alpha-Fe₂O(PO₄)
functional: r2SCAN+U
energy above the hull (EAH): 1 meV atom⁻¹
calculated density: 4.13 g/cm^3
expt.: density = 4.18 g/cm³ (single crystal, direct density measurement)

La₃GaSi (P2₁/m)
functional: r²SCAN
ratio of absorption cross-section to particle volume for a small sphere suspended in water at wavelengths of 400 to 700 nm: 17 μm²/μm³
ratio of absorption cross-section to particle volume for a small sphere suspended in water at wavelengths of 700 to 1350 nm: 4.9 μm²/μm³

CaNiSi₃ (I4mm)
functional: r²SCAN
wavelength of the dip in R(λ): 580 nm
R_min at the reflectivity dip: 48 %

HgPdSe2 (C2/m)
functional: r2SCAN+rVV10
V_zz(Se): 15.9 ×10²¹ V/m²
selenium electric field gradient (EFG) asymmetry parameter: 0.00

MgHf₄S₈ (C2/m)
functional: r²SCAN
colour parameter L*: 52
CIE a*: 1
CIELAB yellow-blue coordinate b*: -20
chroma C*: 20

Sr₂Sb₂O₂Se₃ (C2/m)
functional: r2SCAN shifted to the HSE06 gap
refractive index extrapolated to infinite wavelength: 3.20
electronic dielectric constant: 10.2
real part of the complex refractive index at 589 nm: 4.66
zero-frequency electronic birefringence Δn(0): 1.356
optical birefringence at 589 nm: 3.526
absorption threshold for vertical transitions at α = 1 μm⁻¹: 1.28 eV

perovskite InCrO₃
functional: HSE06
theoretical energy band gap: 3.07 eV

Zr₂TiO₆ (P4₂/mnm)
functional: r²SCAN
effective hole mass parallel to the ab plane: 1.9 m₀
hole effective mass along the c axis: 2.2 m₀

Y4Mg5Co2 (P2/m)
functional: r²SCAN
average Bader charge of Y: 1.27 e
average Bader charge of Mg: -0.07 e
average Bader charge of Co: -2.37 e

Y₂FeRhAl₄ (Amm2)
functional: r²SCAN
average Bader charge of Y: 1.61 e
average Bader charge of Fe: -2.49 e
average Bader charge of Rh: -3.58 e
average Bader charge of Al: 0.71 e

Zr2PtSi (Amm2)
functional: r²SCAN
interband imaginary permittivity ε″ at 3 eV: 13
interband imaginary permittivity ε″ at 5 eV: 11

Sr2Cu(SeO3)3 (P-1)
functional: r²SCAN
G: 25.4 GPa
Young's modulus of elasticity: 64.8 GPa
lateral contraction ratio ν: 0.28
calculated density: 4.59 g/cm^3
B: 47.6 GPa
universal elastic anisotropy index: 0.52

LiAgSnCl4 (Imma)
functional: r2SCAN+rVV10
atomic volume: 24.6 Å^3/atom

monoclinic BiCrO₃
functional: r2SCAN+U
hole effective mass at 33 degrees from the direction perpendicular to the ab plane: 2.1 m₀
hole effective mass along [010]: 2.7 m₀
effective mass of holes at 33° to the a-axis: 8.0 m₀

CaYNi4Sn2 (P-6m2)
functional: r²SCAN
Y 4d electron count per atom (filled states): 2.1
normalized first moment of the occupied Y 4d projected density of states about E_F: -2.49 eV
Ni 3d electron count per atom (filled states): 9.0
normalized first moment of the occupied Ni 3d projected density of states about E_F: -1.70 eV
Sn 5s electron count per atom (filled states): 1.4
normalized first moment of the occupied Sn 5s projected density of states about E_F: -8.26 eV

LiGdP₂S₆ (P1̄)
functional: r²SCAN
net magnetic moment μ: 0.70 Bohr magnetons per atom

YPt₅Ge₂ (Immm)
functional: r²SCAN
atomic volume: 17.2 Å^3/atom

Pd₇As (Fm3̄m)
functional: r²SCAN
colour parameter L*: 85
CIE a*: -2
CIELAB yellow-blue coordinate b*: 3
chroma C*: 4

ScPt₃Al₂ (P6₃/mmc)
functional: r²SCAN
G: 79.4 GPa
Young's modulus of elasticity: 206 GPa
lateral contraction ratio ν: 0.30
calculated density: 11.9 g/cm^3
B: 171 GPa
universal elastic anisotropy index: 0.06

RuRhIn₂ (Fm3̄m)
functional: r²SCAN
average Bader volume per Ru atom: 18.0 Å3
average Bader volume per Rh atom: 17.9 Å3
average Bader volume per In atom: 14.8 Å3

Ag₈Au₂Sn (C2/m)
functional: r²SCAN
interband imaginary permittivity ε″ at 3 eV: 4.8
interband imaginary permittivity ε″ at 5 eV: 3.8

Y₂FeAl₃ (P6₃/mmc)
functional: r²SCAN
largest sphere-integrated spin magnetisation: 2.77 μB
E(best non-AM order) − E(best AM order): -50 meV per magnetic atom

Zr4W2Ga3C3 (C2/c)
functional: r²SCAN
density of states at the Fermi energy including spin-orbit interaction: 0.30 per eV per atom

ScNi₄Ge₂ (P4₂/mnm)
functional: r²SCAN
E_f: -0.49 eV per atom

La₃FeGaS₇ (P6₃)
functional: r2SCAN shifted to the HSE06 gap
absorption threshold for vertical transitions at α = 1 μm⁻¹: 3.61 eV
theoretical onset energy in excess of the band gap E_g: 0.98 eV
absorption threshold for vertical transitions at α = 10 μm⁻¹: 3.82 eV
α_dir(589 nm): 0.00 per μm
maximum theoretical PV efficiency for a 0.5-micrometer-thick absorber (direct absorption only): 1.5 %

olivine-type Ca₂SiSe₄
functional: r2SCAN+rVV10
theoretical lowest direct bandgap: 2.85 eV

Ca₂Au₅Ge₂ (P4/mmm)
functional: r²SCAN
theoretical energy band gap: 0.00 eV

In₅P₃S₃ (Pmm2)
functional: r2SCAN+rVV10
Pugh's ratio B/G: 2.43
longitudinal wave speed c_L: 3.88 km/s
shear-wave speed c_s: 2.00 km/s
average elastic wave velocity v_m: 2.24 km/s
Debye temperature T_D: 224 K
κ_ph,min: 0.50 W/(m K)

VRh₂Zn (Pmmm)
functional: r²SCAN
largest sphere-integrated spin magnetisation: 1.06 μB

Cs₃YSc₂Te₆ (C2/m)
functional: r2SCAN+rVV10
theoretical smallest direct gap including spin–orbit coupling (SOC): 1.51 eV

Ba₃Al₁₁ (Immm)
functional: r²SCAN
remark: metallic, and in good metals electrons carry most of the heat
Pugh's ratio B/G: 1.52
longitudinal wave speed c_L: 5.10 km/s
shear-wave speed c_s: 3.02 km/s
average elastic wave velocity v_m: 3.35 km/s
Debye temperature T_D: 348 K
κ_ph,min: 0.75 W/(m K)

RhSbTe (P2₁3), 121Sb Mössbauer spectroscopy
functional: r²SCAN
isomeric shift of Sb referred to InSb: -0.55 mm/s
quadrupole coupling eQV_zz at the Sb site: -13.19 mm/s
V_zz(Sb): 30.1 ×10²¹ V/m²
antimony electric field gradient (EFG) asymmetry parameter: 0.00